Simulation summary

ZrTiCu₂Si₄ (space group P4mm, no. 99), point defect Siᵢ (q = 0), 32 atoms/cell by BLYP → density of electronic states g(E) within roughly 0.4 eV on either side of the Fermi level 0.251 states/eV per atom
marcasite-type NiSe₂ by LDA → density of electronic states g(E) within roughly 0.4 eV on either side of the Fermi level 0.642 states/eV per atom
tetragonal YNbO4 (space group I41/a) by GW (G₀W₀@PBEsol) → computed width of the largest electronic gap close to EF 5.700 eV, computed energy of the lowest unoccupied state relative to the highest occupied state 5.700 eV; vs measured: YNbO4 (C2/c): optical gap 4.3 eV (luminescence excitation spectrum)
half-Heusler MnRhSb by WC → density of electronic states g(E) within roughly 0.2 eV on either side of the Fermi level 0.669 states/eV per atom, avg. Fermi velocity vF 4.271 10⁵ m/s, DOS spin polarization near EF 14.82 %, max. atomic spin moment ms 3.471 μ_B
TiMnRhGe, (110) film, about 13 Å thick, with Si for the outermost Ge by r2SCAN (remark: doubtful) → work function 4.46 eV
CdCN₂(11-20) slab (space group R-3m, no. 166), 12.3 Å slab by PBEsol → conduction band minimum below the vacuum level 2.77 eV
Mn₂Hg₅(100) slab (space group P4/mbm, no. 127), 14.6 Å slab by r²SCAN+rVV10 → density of electronic states g(E) within roughly 0.2 eV on either side of the Fermi level 0.435 states/eV per atom, DOS spin polarization near EF -28.21 %, max. atomic spin moment ms 4.304 μ_B
Tl₂SiSe₃ (space group P-1, no. 2), point defect Se_Tl (q = 0) (8-fold site), 36 atoms/cell by r²SCAN+rVV10 (remark: doubtful) → total spin moment ms of the cell 0.333 μ_B, max. atomic spin moment ms 0.104 μ_B
ScCr₂AlS₆ (space group R3, no. 146), point defect Ga_Al, 1 out of 4 by r2SCAN → total spin moment ms of the cell 24 μ_B, max. atomic spin moment ms 2.906 μ_B
MgYAuCu(110) slab (space group F-43m, no. 216), 7.1 Å slab by SevenNet-0 (machine-learned potential) → surface energy per unit area 0.77 J/m²
Y₂Co₄GaGe₃ (space group P-4m2, no. 115), point defect Si_Ga, 1 out of 4 by r2SCAN → substitution energy E_sub -0.68 eV
Sc₆RuP₂(10-10) slab (space group P-62m, no. 189), 12.4 Å slab by LDA (remark: doubtful: it includes the strain energy of another functional's geometry) → surface energy per unit area 1.25 J/m²
Ag₂Sn₃GeTe₆ (space group P-1, no. 2), point defect Oᵢ (q = 0), 36-atom simulation cell, with respect to the elemental phases by HSE06 (remark: doubtful: it includes the strain energy of another functional's geometry) → defect formation energy -0.49 eV
NbPtCu (space group P-6m2, no. 187), point defect V_Nb (q = 0), 36 atoms/cell by PBEsol → density of electronic states g(E) within roughly 0.4 eV on either side of the Fermi level 0.663 states/eV per atom
Ba₂Ti₅O₉ (space group P4/mmm, no. 123), point defect La_Ba, 1 out of 4 by HISS → density of electronic states g(E) within roughly 0.4 eV on either side of the Fermi level 0.197 states/eV per atom
SnPS3 (space group R-3) by HSEsol → computed lowest direct band-gap energy E_dir 2.319 eV